Compound; Case; Functional; Remark; Result
clean Cu(111) surface; "reaction Hf(NMe2)4 → C8H23HfN4* + H* (by C-H scission; Hf(NMe2)4 = tetrakis(dimethylamido)hafnium) at a full inhibitor layer of butyl(dimethylamino)dimethylsilane (bound by SiMe2(nBu)(NMe2) → SiC8H20N* + ½ H2; 1.3 per nm²), less one molecule per cell,, slab cell with a surface area of 1.48 nm²"; rev-vdW-DF2//r²SCAN+rVV10; "not checked against measurements; no path to this product was searched"; adsorbed-product state energy with respect to the isolated reactants -0.56 eV
Nb(110) with 0.8×10¹⁴ cm⁻² F adsorbed on the terrace; etch step *NbF4 + *F → NbF5(g) (the Nb is an adatom, and takes F from the terrace), A = 1.23 nm² per surface cell; RPBE//r²SCAN+rVV10; "not checked against measurements; a higher saddle may lie on the way; other bonds change too"; "kinetic barrier 1.12 eV; Ea,rev (from the adsorbed products) 1.02 eV; highest overall barrier between any state and a later state, with the desorption step counted 1.96 eV"
the reaction Mo((CH3)3CN)2(NH2)* → Mo((CH3)3CN)2(NH)* + H* on Mo/N-terminated β-Mo2N(001); -; harmonic transition-state theory on rev-vdW-DF2; "this method missed its lab check on barriers; the program warned about an electronic state"; "log₁₀ of the forward rate constant kf (s⁻¹) at 200 °C 3.5; log₁₀ of the forward rate constant kf (s⁻¹) at 300 °C 5.3; log₁₀ of the forward rate constant kf (s⁻¹) at 400 °C 6.6; common logarithm of the rate constant of the back reaction in s⁻¹ per site, at 300 °C and unit coverages 2.8"
amorphous InGaZnO4 of low density (5.24 g/cm³); "In atom (bonded to 4 O and 1 H; to 5 O without the defect; 1.90 Å from the defect) at an O vacancy holding one H (charge +1; as H on metal; the missing O was bonded to 1 In, 1 Ga and 1 Zn; nearest metals In at 2.1 Å, Zn at 2.4 Å, Ga at 3.3 Å, In at 3.5 Å and Zn at 3.7 Å)"; r²SCAN; "not checked against measurements; a learned potential made the glass; includes a lasting rearrangement of the glass; without the cell's charged background, about 0.2 eV higher per unit of positive charge; with the core hole its sign may differ"; "ΔEB(In 1s, initial state) with respect to the pristine-film In average 0.59 eV; initial-state chemical shift of the In 1s XPS binding energy from the same atom's defect-free value 0.39 eV"
an O vacancy in amorphous In-Ga-Zn oxide (In:Ga:Zn = 4:2:3); 168-atom sample no. 5, Fermi level at the conduction band minimum, against ½O2; DD-PBE0; "a learned potential made the glass; not checked against measurements"; "ΔEf of the most stable configuration among the sites, q = +2 2.67 eV; ΔEf of the most stable configuration among the sites, q = 0 2.51 eV"
a-Al₂O₃ (7.2 OH/nm²); reacted CF3COOH (split into C2F3O2 (on Al) and H (on O)), adsorbed at a surface density of 0.90 × 10¹⁴ per cm²; r²SCAN on r²SCAN+rVV10 geometries; "one small patch, and a learned potential made the glass; the surface is metastable, as it has a lower form; other products may be lower"; adsorbate-induced vacuum level shift relative to the adsorbate-free surface 0.12 eV
pristine RuAl (110) facet; "surface Ru atom (bonded to 6 Al and 4 Ru, and to O of the adsorbate; level with the adsorbate-free surface's top heavy atom; one of 4 alike) beside reacted O2 (split into 2 × O (on Al and Ru)), adsorbed at a surface density of 1.00 × 10¹⁴ per cm²"; PBEsol ΔSCF on r²SCAN+rVV10 geometries; "its lab check passed, but had no case like this; its calibration, in a metal, may not carry over; other products may be lower"; Ru 3d5/2 core-electron binding energy (CEBE) from EF on a scale anchored to one measured line 278.61 eV
a single Ru adatom on bare AlN(10-10); -; HSE06+D3(BJ)//r²SCAN+rVV10; "the same calculation in r2SCAN+rVV10 missed its lab check on metal adatoms; functionals disagree on its spin"; energy of adsorption from the free atom (negative for stable adsorption) -2.959 eV
gas-phase reaction SnCl3(NMe2) → SnCl2(NMe2) + Cl; -; ωB97M-V//PBE0-D3(BJ); -; "DH_298 (bond dissociation enthalpy) 329.1 kJ mol⁻¹; reaction Gibbs energy, ΔrG, at T = 298 K and p = 1 bar 283 kJ mol⁻¹; reaction Gibbs energy, ΔrG, at T = 500 K and p = 1 bar 251 kJ mol⁻¹; reaction Gibbs energy, ΔrG, at T = 700 K and p = 1 bar 220 kJ mol⁻¹"
gas-phase reaction Rh(EtCp)(C2H4)2 + NH3 → Rh(NH2)(C2H4)2 + EtCpH; -; transition-state theory on ωB97M-V//PBE0-D3(BJ); "not checked against measurements; the saddle lies below the separated products; the barrier from the reactants' complex may be much higher"; "common logarithm of the pseudo-unimolecular rate constant in s⁻¹ at 200 °C with the co-reactant at 100 Pa -16.5; common logarithm of the pseudo-unimolecular rate constant in s⁻¹ at 300 °C with the co-reactant at 100 Pa -13.2; common logarithm of the pseudo-unimolecular rate constant in s⁻¹ at 400 °C with the co-reactant at 100 Pa -10.9"
gas-phase reaction [AlEt3]2 → 2 AlEt3; -; a collision-limit estimate on ωB97M-V//PBE0-D3(BJ); not checked against measurements; "log₁₀ of the upper-bound high-pressure-limit rate coefficient in s⁻¹ at 200 °C 10.1; log₁₀ of the upper-bound high-pressure-limit rate coefficient in s⁻¹ at 300 °C 11.8; log₁₀ of the upper-bound high-pressure-limit rate coefficient in s⁻¹ at 400 °C 13.0"
SrO termination of the clean tetragonal SrTiO₃(001) surface; "etch step *Sr + *OH + HCl(g) → *Sr-Cl + H2O(g) (HCl turning OH into H2O, with its Cl going to Sr; once the site has reacted with 1 HCl), A = 1.21 nm² per surface cell"; ωB97M-V//r²SCAN+rVV10; "not checked against measurements; a barrierless path may exist; a higher saddle may lie on the way; the saddle covers only a later part of the step"; "activation energy from the adsorbed state 0.17 eV; ΔETS (relative to the separated reactants) -0.39 eV; highest overall barrier between any state and a later state, with the desorption step counted 1.03 eV"